Computed values

| formula | space group | system | method | remark | ordinary weak-field Hall coefficient at 295 K (negative if electron-like) (field along a) [×10⁻¹⁰ m³/C] | ordinary weak-field Hall coefficient at 295 K (negative if electron-like) (field along b) [×10⁻¹⁰ m³/C] | ordinary weak-field Hall coefficient at 295 K (negative if electron-like) (field along c) [×10⁻¹⁰ m³/C] | ordinary weak-field Hall coefficient at 295 K (negative if electron-like) (averaged over directions) [×10⁻¹⁰ m³/C] |
|---|---|---|---|---|---|---|---|---|
| orthorhombic YGe3 | Cmcm | relaxed using the r2SCAN functional, c the shortest axis and b the longest | PBEsol + Boltzmann transport with a constant mean free path | the same calculation in r2SCAN missed its lab check; so anisotropic that a polycrystal's value can lie far from the mean | -1.73 | 3.14 | 1.82 | 1.08 |